{"compound": "(110) O4PaSr2 surface", "space_group": "Pbam", "method": "r²SCAN", "semilocal electron affinity [eV]": 2.71, "semilocal ionisation energy [eV]": 2.91}
{"compound": "Al4As4CdS", "space_group": "R3m", "system": "S vacancy (VS)", "method": "r²SCAN+rVV10, against HSE06's band edges", "defect's donor level, below the conduction-band bottom [eV]": 2.12, "defect's acceptor level, above the valence-band top [eV]": 1.83, "defect's deepest level, from the nearer band edge [eV]": 0.41}
{"compound": "GaNV2", "space_group": "P6_3/mmc", "method": "PBEsol", "density [g/cm³]": 6.77, "energy above competing phases [meV/atom]": -24, "states at Fermi level [per eV per atom]": 0.74}
{"compound": "(102) Ga4GeSb2Te surface", "space_group": "I-42m", "method": "r²SCAN+rVV10", "semilocal electron affinity [eV]": 4.17, "semilocal ionisation energy [eV]": 4.72}
{"compound": "bismuth niobate", "space_group": "P-1", "method": "r²SCAN", "density [g/cm³]": 7.36, "energy above competing phases [meV/atom]": 8, "cohesive energy [eV/atom]": 5.64, "lab value": "BiNbO4 (phase not stated): density 7.297 g/cm³ (from XRD lattice parameters)"}
{"compound": "Mg8Al", "space_group": "I4/mmm", "method": "r²SCAN+rVV10", "energy of formation [eV per atom]": 0.0}
{"compound": "6H-silicon carbide", "system": "Au substitutional on Si (AuSi)", "method": "the study of a defect (r²SCAN, against HSE06's band edges)", "defect's formation energy in mid-gap, under the growth that favours it [eV]": 6.02, "defect's formation energy in mid-gap on its cheapest site, under the growth that favours it [eV]": 6.02}
{"compound": "(11-22) SeSn3Zr5 surface", "space_group": "P6_3/mcm", "method": "r²SCAN", "work function [eV]": 4.0}
{"compound": "PbSnSe2", "space_group": "R-3m", "system": "(10-17) surface", "method": "RPBE", "ionization potential [eV]": 4.3}
{"compound": "O4SnV", "space_group": "Cmmm", "method": "HSE06 (on a learned potential's structures, which DFT didn't relax again where its forces were small, with any size correction from that potential's own relaxations, and in HSE06's lattice)", "migration barrier for interstitial H in all three directions, by HSE06 [eV]": 1.585}
{"compound": "BaPt3Cu2", "space_group": "P6/mmm", "system": "(21-32) surface", "method": "r²SCAN", "surface energy [J/m²]": 1.5}
{"compound": "CaGa2S4", "space_group": "P21/c", "system": "Be on Ga's site", "method": "r²SCAN, against HSE06's band edges", "defect's donor level, below the conduction-band bottom [eV]": 2.87, "defect's acceptor level, above the valence-band top [eV]": 0.68, "defect's deepest level, from the nearer band edge [eV]": 0.68, "peak of the defect's emission [eV]": 1.81, "defect's classical barrier to capture [eV]": 0.78}